La5SiTe4 [I4/m], (001) surface, 12.7 Å film by r²SCAN+SOC -> calculated band gap 0.0 eV
Al3AuGe2Y3 [P31m], hafnium substituting for yttrium (Hf_Y), site fraction 1/9 by GGA-PBEsol -> energy of substitution 1.1 eV
La3ZnIn2 [P-3m1], (10-10) surface, 9.4 Å film by r²SCAN+D3(BJ)+SOC -> N(E) within ~0.2 eV of EF 0.812 states/eV per atom
MgC2O4 [P21/c], neutral O vacancy (3-fold site), 28-atom cell, from the pure elements by HSE06 (remark: doubtful: it includes the strain energy of another functional's geometry) -> defect formation energy 5.4 eV
O9S2U [P-1], phosphorus substituting for oxygen (P_O) (site 1 of 9), site fraction 1/18 by GGA-PBEsol -> lattice parameter a 6.710 Å, lattice constant b 6.976 Å, unit cell dimension c 8.334 Å, mean separation between the doped site and its nearest neighbour (NN) 2.061 Å, atomic volume change ΔΩ/Ω0 5.108 %
Cs2PbSe6Sn [P1] by r²SCAN -> atomic volume 37 Å³/atom
carbon nitride imide (HC2N3), neutral hydrogen vacancy (V_H), 48-atom host supercell by GGA-PBEsol -> net magnetic moment of the simulation cell (spin only) 1 μ_B, maximum local spin moment 0.389 μ_B
shandite-type Pd3S2Tl2, germanium substituting for thallium (Ge_Tl) (8-fold site), site fraction 1/8 by r²SCAN+rVV10+SOC -> N(E) within ~0.4 eV of EF 0.478 states/eV per atom
NbCrTe5 [P21/m] by r²SCAN (remark: doubtful: it includes the strain energy of another functional's geometry) -> E_f -0.4 eV atom⁻¹
Zr3Co2PdAl3 [P31m], neutral Zr vacancy, 27-atom cell, from the pure elements by LDA (remark: doubtful: it includes the strain energy of another functional's geometry) -> defect formation energy 4.0 eV
Ge2Pt7Zr [I4/mmm] by HSE06 (remark: doubtful: it includes the strain energy of another functional's geometry) -> E_f -0.9 eV atom⁻¹
FeNi2W [P4/mmm], manganese substituting for iron (Mn_Fe), 12.5% Mn doping by r²SCAN+rVV10 -> N(E) within ~0.4 eV of EF 0.741 states/eV per atom